DFT results

At the r²SCAN+SOC level, the (001) surface of Au-Al compound Au4Al [I4/m, tetragonal] (9.5 Å film) shows a work function of 4.50 eV.
According to r2SCAN meta-GGA, the (110) surface of nickel zirconium germanide (Ni2Zr2Ge3) [Cmcm, orthorhombic] (7.6 Å film) has a work function of 3.56 eV.
According to HISS, the (010) surface of Rh2CuAl8 [C2/m] (13.6 Å film) has a work function of 4.37 eV.
According to GAM, the (001) surface of V-Au compound V2Au [C2/m, monoclinic] (11.8 Å film) has a work function of 4.46 eV.
At the HSE06 hybrid DFT level, the (101) surface of Mo-Rh-Zn compound Mo4Rh5Zn [P4/mmm, tetragonal] (10.8 Å film) shows a work function of 4.14 eV.
According to HSE06 hybrid DFT, a thin film exposing the (101) face of lanthanum ruthenium antimonide (LaRu2Sb2) (about 8 Å thick (on the ordered crystal's own axes), with Bi for the outermost Sb) has a work function of 4.32 eV.
At the HSEsol+SOC level, the (100) surface of iridium gallium oxide (IrGa2O6) [Pnnm, orthorhombic] (9.0 Å film) shows a work function of 7.58 eV.
At the DFT-LDA level, the (10-10) surface of ScCu3Ga2 [P63/mmc] (3.6 Å film) shows a work function of 4.48 eV.